amorphous InGaZnO4 with a low mass density of 5.24 g cm⁻³, O atom (bonded to 1 In, 1 Ga and 1 Zn; 2.75 Å from the defect) at an O vacancy (charge +2; the missing O was bonded to 1 Ga and 2 Zn; nearest metals Zn at 1.9 Å, Zn at 2.0 Å, Ga at 2.2 Å, Zn at 3.3 Å and Ga at 3.5 Å)
functional: LAK on r2SCAN geometries
remark: such values missed their lab check; a learned potential made the glass
quadrupole coupling C_Q of ¹⁷O: 5.56 MHz